rev-vdW-DF2 gives the reaction AlH3(N(CH3)3)* → AlH2(N(CH3)3)* + H* on Al-terminated Al3Ta(110) precovered with 17.9 Ta per nm² (surface cell area 1.4 nm²) (remark: this method missed its lab check on clean surfaces' barriers; a bond is so stretched that an adsorbate may be little more than its pieces; an adsorbed state may be short-lived; it may split as it lands; no saddle, as the path falls straight to the products) a peak energy of the proposed reaction pathway with respect to the adsorbed reactant of 0.10 eV.
optB88-vdW//rev-vdW-DF2 predicts that the reaction Al(CH3CH(CH2)CH3)2(CH3O)* → Al(CH3CH(CH2)CH3)(CH3O)* + CH3CH(CH2)CH3* on Al-terminated D023-ZrAl3(110) (remark: the same calculation in rev-vdW-DF2 missed its lab check; no saddle, as the path falls straight to the products; the top lies below the separated reactants or products) has a peak energy of the proposed reaction pathway with respect to the adsorbed reactant of -0.05 eV and an E_a,app along the proposed path (gas-phase reactant as reference) of -2.31 eV.
optB88-vdW//rev-vdW-DF2 predicts that the reaction AlH2(Me-amd)* → AlH(Me-amd)* + H* on Al/Cu-terminated θ-CuAl2(101) (Me-amd: N,N'-dimethylacetamidinate) (remark: the same calculation in rev-vdW-DF2 missed its lab check; no saddle, as the path falls straight to the products) has a peak energy of the proposed reaction pathway with respect to the adsorbed reactant of 0.23 eV and an E_a,app along the proposed path (gas-phase reactant as reference) of -1.39 eV.
optB88-vdW//rev-vdW-DF2 gives the reaction Al(dmap)(CH3)* → Al(dmap)* + CH3* on Al-terminated NiAl(100) (dmap: 1-dimethylamino-2-propoxide) (remark: the same calculation in rev-vdW-DF2 missed its lab check; no saddle was found on the path) a peak energy of the proposed reaction pathway with respect to the adsorbed reactant of 0.27 eV.
optB88-vdW//rev-vdW-DF2 gives the reaction Hf(CH3NCH2)(N(CH3)2)2(Cp)* → Hf(N(CH3)2)2(Cp)* + CH3NCH2* on Si-terminated HfSi(210) (axes b < c < a) (remark: the same calculation in rev-vdW-DF2 missed its lab check; no saddle was found on the path) a peak energy of the proposed reaction pathway with respect to the adsorbed reactant of 0.29 eV.
optB88-vdW//rev-vdW-DF2 gives surface decomposition of SiH₂I₂* to SiHI₂* + H* on the Si termination of NbSi₂(10-12) (remark: the same calculation in rev-vdW-DF2 missed its lab check; an adsorbate has partly split; the barrier may be far too high, as the top wasn't joined to the reactant; it probably has a faster way to split; no saddle, as the path falls straight to the products; further bonds break past the saddle) a peak energy of the proposed reaction pathway with respect to the adsorbed reactant of 0.52 eV.
r2SCAN+rVV10//rev-vdW-DF2 predicts that the reaction O3* → O2* + O* on Rh(211) precovered with 1.7 (Cp) per nm² (1.78 nm² cell) (remark: the same calculation in rev-vdW-DF2 missed its lab check on clean surfaces' barriers; an adsorbed state may be short-lived; it may split as it lands; the search may have missed a lower arrangement of the layer; no saddle was found on the path; the slab's lower magnetic state isn't used) has a peak energy of the proposed reaction pathway with respect to the adsorbed reactant of 0.00 eV.
r2SCAN+rVV10//rev-vdW-DF2 predicts that the surface step AlH₃(N(CH₃)₃)* → N(CH₃)₃* + AlH₃* on Al-precovered Ru(0001) (13.8 Al per nm²) (surface cell area 1.02 nm²) (remark: the same calculation in rev-vdW-DF2 missed its lab check on clean surfaces' barriers; an adsorbed state may be short-lived; the surface itself rearranges; no saddle, as the path falls straight to the products; the top lies below the separated reactants or products) has a peak energy of the proposed reaction pathway with respect to the adsorbed reactant of -0.17 eV.
optB88-vdW//rev-vdW-DF2 gives MoO₂Cl₂* → MoOCl₂* + O* on the Si-terminated Mo₃Si(110) surface with 7.4 CH₃/nm² preadsorbed (surface cell area 1.35 nm²) (remark: the same calculation in rev-vdW-DF2 missed its lab check on clean surfaces' barriers; the surface itself rearranges; the layer rearranges into a higher form than its reference, and a lower one may exist; the layer has a lower arrangement that the search missed; the barrier may be far too high, as the path may not begin at the reactant's lowest pose; the barrier may be far too high, as the top wasn't joined to the reactant; no saddle, as the path falls straight to the products) a peak energy of the proposed reaction pathway with respect to the adsorbed reactant of 0.81 eV.